Calculated properties

formula  space group  case  method  remark  result
RuNiCu  I4mm  -  SCAN  -  density of states N(E) averaged over approximately E$_F$ ± 0.2 eV 1.128 states/eV per atom; average Fermi velocity 3.044 10⁵ m/s
sodium zinc antimonide (Na$_6$ZnSb$_2$)  C2/m  -  RPBE  -  density of states N(E) averaged over approximately E$_F$ ± 0.2 eV 0.241 states/eV per atom
PtAl2  I4/mmm  -  r²SCAN  -  density of states N(E) averaged over approximately E$_F$ ± 0.2 eV 0.224 states/eV per atom; average Fermi velocity 9.913 10⁵ m/s
L21 MnRh$_2$Ti  -  -  r2SCAN+rVV10  -  density of states N(E) averaged over approximately E$_F$ ± 0.2 eV 0.276 states/eV per atom; spin polarization around the Fermi energy 19.52 %; maximum local spin moment 3.971 Bohr magnetons
platinum nickel silicide (PtNi$_3$Si$_4$)  Pm  constrained to the PtNi$_3$Ge$_4$ lattice  r2SCAN+rVV10  -  density of states N(E) averaged over approximately E$_F$ ± 0.2 eV 0.303 states/eV per atom
Ru-Ir-Co compound RuIrCo  Imm2  uniaxial strain ε = -2.4% along [001]  GGA-PBE  -  density of states N(E) averaged over approximately E$_F$ ± 0.2 eV 1.130 states/eV per atom; average Fermi velocity 3.877 10⁵ m/s; spin polarization around the Fermi energy -19.44 %; maximum local spin moment 0.913 Bohr magnetons; E$_{strained}$ − E$_{unstrained}$ 12.28 meV per atom; uniaxial stress (+ tensile, − compressive) -12.77 GPa
Ta3Nb3CN2  P3m1  -1.5% biaxial strain in the (0001) plane  GGA-PBEsol  -  density of states N(E) averaged over approximately E$_F$ ± 0.2 eV 0.388 states/eV per atom; E$_{strained}$ − E$_{unstrained}$ 8.976 meV per atom; average in-plane stress (σ$_{xx}$ + σ$_{yy}$)/2 (tensile > 0) -7.052 GPa
Co-Pd-Ni compound CoPd$_3$Ni$_2$  C2/m  uniaxial strain ε = -1.5% along [001]  LDA  -  density of states N(E) averaged over approximately E$_F$ ± 0.2 eV 1.309 states/eV per atom; spin polarization around the Fermi energy -70.32 %; maximum local spin moment 1.858 Bohr magnetons; E$_{strained}$ − E$_{unstrained}$ 2.334 meV per atom; uniaxial stress (+ tensile, − compressive) -4.010 GPa
Ta-W compound TaW$_2$  Fmmm  (001) in-plane biaxial strain of +0.75%  LDA  -  density of states N(E) averaged over approximately E$_F$ ± 0.2 eV 0.435 states/eV per atom; average Fermi velocity 8.092 10⁵ m/s; E$_{strained}$ − E$_{unstrained}$ 2.399 meV per atom; average in-plane stress (σ$_{xx}$ + σ$_{yy}$)/2 (tensile > 0) 3.180 GPa
Pt$_3$Ni$_3$GeSi$_2$  P-6  -  LDA  -  density of states N(E) averaged over approximately E$_F$ ± 0.2 eV 0.260 states/eV per atom
iron nickel oxide (Fe$_3$NiO$_4$)  Pmmm  -  GGA-PBEsol  -  density of states N(E) averaged over approximately E$_F$ ± 0.2 eV 0.753 states/eV per atom; spin polarization around the Fermi energy -80.60 %; maximum local spin moment 3.665 Bohr magnetons
Ag-In-Sn compound AgIn$_2$Sn$_2$  I4mm  (001) biaxial strain, ε$_∥$ = -2.25%, ε$_⊥$ = 0  GGA-PBEsol  -  density of states N(E) averaged over approximately E$_F$ ± 0.2 eV 0.441 states/eV per atom
simple cubic bismuth  -  -  optB88-vdW  -  density of states N(E) averaged over approximately E$_F$ ± 0.2 eV 0.574 states/eV per atom; average Fermi velocity 16.42 10⁵ m/s
Zn-Ag-Sn compound ZnAg$_2$Sn  Fm-3m  -  GGA-PBE  -  density of states N(E) averaged over approximately E$_F$ ± 0.2 eV 0.325 states/eV per atom; average Fermi velocity 11.35 10⁵ m/s
zirconium niobium boride (ZrNbB$_4$)  P6/mmm  -  LAK  -  density of states N(E) averaged over approximately E$_F$ ± 0.2 eV 0.238 states/eV per atom
WC-type vanadium nitride  -  -  WC  doubtful  density of states N(E) averaged over approximately E$_F$ ± 0.2 eV 0.158 states/eV per atom